At the EAM (force field) level, WMo2 [Fmmm] (+0.75% biaxial strain in the (001) plane) shows a volume of 15.9 Å³/atom.